A (1 0 0) slab of orthorhombic YCo<sub>2</sub>AlC in Cmcm (slab thickness = 3.8 Å) was studied in r2SCAN+rVV10 (remark: doubtful), where its N(E) within ~0.2 eV of E<sub>F</sub> equals 0.768 states/eV per atom.
Within HSE06, a (0 0 1) slab of orthorhombic SrPtH<sub>4</sub> in Immm (slab thickness = 10.5 Å) is found to have a film thickness measured between the outermost atomic centers of 9.484 angstrom and a shortest interatomic distance d<sub>min</sub> of 1.637 angstrom.
A neutral vacancy on the O sublattice (4-fold site) in cubic Hg<sub>2</sub>Sb<sub>2</sub>O<sub>7</sub> in Fd-3m (calculated in a cell of 44 atoms) was studied in optB88-vdW, where its calculated largest E<sub>g</sub> near the Fermi energy equals 0.778 eV and its calculated E<sub>LUMO</sub> − E<sub>HOMO</sub> equals 0.778 eV.
The (100) surface of Zr2Co2Au in P4/mbm (3.4 Å film) was studied in r2SCAN+rVV10, where its total magnetic moment per atom equals 0.21 μB/atom.
BaSr3S4 in P4/mmm was studied in PET-MAD-S 1.6+D3(BJ) (machine-learned potential) (remark: without LO-TO splitting), where its highest optical phonon frequency at Γ equals 270 cm-1.
In2BP2As in Cm was studied in HSE06, where its cell volume per atom equals 20.8 Å3/atom.
Within r²SCAN, tetragonal Ba<sub>5</sub>Au<sub>2</sub>Ga in I4/mcm is found to have a lattice parameter a of 8.802 angstrom and a lattice constant c of 16.09 angstrom.
orthorhombic ordered Mn<sub>2</sub>IrRh<sub>2</sub>PtAl<sub>0.5</sub>Ga<sub>1.5</sub> in Fmm2 was studied in PBEsol, where its calculated bandgap energy equals 0.00 eV.